{"formula": "orthorhombic B2Ga2O7Sr", "sg": "Cmcm, No. 63", "xc": "DFT-r2SCAN", "electrons per atom (filled shells, O 2p)": 5.0, "band centre from the valence band top (filled shells, O 2p) [eV]": -2.26}
{"formula": "monoclinic Rh-Zn-Al compound RhZnAl3", "sg": "P2_1/c, No. 14", "xc": "DFT-r2SCAN", "volume [Å³/atom]": 14.9}